r²SCAN+rVV10 on r²SCAN geometries predicts that decohesion at a (100) layer of vanadium atoms substituting for titanium in TiN (titanium nitride) (No. 225) (V coverage 2.79 nm⁻², i.e. 1 per 4 surface primitive cells, neutral supercell, 2.12 Å interplanar spacing at the cut, both fracture faces terminated by Ti and N) (remark: not checked against measurements) has a change in work of separation per V solute atom vs. the undoped crystal, without surface relaxation of 0.07 eV, a σ_max of the rigid traction–separation curve (estimated at the r²SCAN peak position) of 34.3 GPa and a relative change in maximum cleavage stress with respect to the pristine crystal, estimated at the separation where the r²SCAN traction peaks of 1.0 %.